DFT results

Crystal, Symmetry, Case, Theory, γ_surf [J/m²]
YAlN2, "R3m, rhombohedral", "(11-20) facet, 5.1 Å thick film", SevenNet-0 (machine-learned potential), 0.87
rutile HfO2, -, "(110) facet, 10.1 Å thick film", DFT-LDA, 1.48